1. TaCoNiGa (space group F-43m): r2SCAN meta-GGA net magnetic moment 0.00 μB per atom
2. BaPt2Sn2 (space group P4/nmm): r2SCAN meta-GGA electrons per atom (filled shells, Sn 5p) 2.9, band centre from the Fermi level (filled shells, Sn 5p) -3.14 eV
3. Rb₃SrZn₂F₉ (space group P3̄m1, No. 164): r2SCAN meta-GGA formation energy -3.09 eV per atom
4. Ca4CuAgN2 (space group Amm2): r2SCAN meta-GGA states at the Fermi level 0.11 per eV per atom
5. Pb₂SiS₄ (space group P2₁/c, No. 14): r2SCAN meta-GGA bulk over shear modulus 1.67, longitudinal sound speed 2.58 km/s, transverse sound speed 1.49 km/s, mean sound speed 1.65 km/s, Debye temperature 166 K, minimum lattice thermal conductivity 0.35 W/(m K)
6. K₂NaTlBr₆ (space group P2₁/c, No. 14): r²SCAN+rVV10 band centre from the valence band top (filled shells, Br 4p) -0.84 eV
7. LaCuSnSe₃ (space group P2₁/m, No. 11): r²SCAN+rVV10 bulk modulus 45 GPa
8. IrSbAs (space group P21/c): r2SCAN meta-GGA nearest neighbours (Ir–As) 2.53 Å, nearest neighbours (Ir–Sb) 2.59 Å
9. Y₁₂Co₅Al (space group Immm, No. 71): r2SCAN meta-GGA nearest neighbours (Co–Co) 2.15 Å, nearest neighbours (Y–Co) 2.79 Å, nearest neighbours (Y–Al) 3.35 Å
10. CrFe₂Ir (space group I4̄m2, No. 119): r2SCAN meta-GGA nearest neighbours (Cr–Fe) 2.62 Å, nearest neighbours (Fe–Ir) 2.62 Å
11. NiAu₃As₈ (space group R3̄, No. 148): r2SCAN meta-GGA nearest neighbours (As–As) 2.42 Å, nearest neighbours (Ni–As) 2.43 Å, nearest neighbours (Au–As) 2.56 Å
12. RbK₂US₄ (space group P2/m, No. 10): r²SCAN+rVV10 mean electron effective mass 21.00 electron masses
13. Sr4Se3S (space group R-3m): r²SCAN+rVV10 gap slope with pressure -44.4 meV/GPa, calculated gap slope with log volume 2.16 eV, calculated least direct gap slope with log volume 1.86 eV, hydrostatic bulk modulus 48.5 GPa
14. Ca2BiPdO6 (space group P21/c): r2SCAN meta-GGA net magnetic moment 0.00 μB per atom
15. Sr₂Zn₃Al₄Ge (space group P4̄m2, No. 115): r2SCAN meta-GGA density 4.42 g/cm³
16. ScPtCuAl (space group F4̄3m, No. 216): r2SCAN meta-GGA unscreened plasma energy of free electrons 5.26 eV, lowest plasmon 15.04 eV, plasmonic quality −ε1/ε2 at 633 nm 0.84, sunlight absorbed by an opaque piece 41 %, daylight through a 10 nm film 47 %, mean interband ε2 from 800 to 2500 nm 26